According to r2SCAN, the manganese-silicon pair (Mn_Ga–Si_Ga) in wurtzite GaN (charge 0, Cs symmetry, local vibrational mode: the 5th highest of 8, mostly of atoms other than the defect's Si, in a phonon gap) (remark: its lab check passed, but had no case like this) has an isotopic shift in harmonic frequency on replacing ¹⁴N with ¹⁵N at a site 1.74 Å from the defect's Si of -9.9 cm^-1.
At the r2SCAN level, O on P's site next to O on P's site in zinc-blende InP (space group F-43m) (charge +2, C2v symmetry, local vibrational mode: the 6th highest of 6, shared by the defect's O and O, in a phonon gap) (remark: its lab check passed, but had no case like this; the structure may be metastable in r2SCAN) shows a change in harmonic vibrational wavenumber when oxygen-18 replaces both oxygen-16 atoms of the defect of -8.7 cm^-1.
At the r2SCAN level, the nitrogen-silicon pair (N_O–Si_La) in hexagonal La2O3 (space group No. 164) (charge -2, at a 6-fold site of O, C1 but nearly Cs symmetry, local vibrational mode: the highest of 3, mainly a stretch of Si-N) (remark: its lab check passed, but had no case like this) shows a harmonic vibrational frequency shift on substituting ³⁰Si for the defect's ²⁸Si of -3.3 cm^-1 and a Δω_harm (¹⁴N → ¹⁵N at the defect N) of -15.7 cm^-1.
At the r2SCAN level, the lithium-silicon pair (Li_Zn–Si_Zn) in wurtzite ZnO (space group No. 186) (charge +1, Cs symmetry, local vibrational mode: the 4th highest of 8 found about its light atoms, mostly of atoms other than the defect's Si and Li) (remark: its lab check passed, but had no case like this; further local modes may be missing) shows a harmonic vibrational frequency shift on substituting ³⁰Si for the defect's ²⁸Si of -0.7 cm^-1.
At the r2SCAN level, the carbon-oxygen pair (C_i–O_i) in 4H-SiC (space group No. 186) (4H polytype, charge -1, Cs symmetry, local vibrational mode: the highest of 5 found about its light atoms, mainly a stretch of C-C) shows a Δω_harm (¹²C→¹³C at defect C) of -17.3 cm^-1 and a Δω_harm (¹²C→¹³C, one C at 1.41 Å from defect C) of -34.8 cm^-1.